First-principles data

When AgCd2AlS4 [I-42m] is calculated with DD-RSH-CAM with spin-orbit coupling, the calculated energy band gap is 3.1 eV.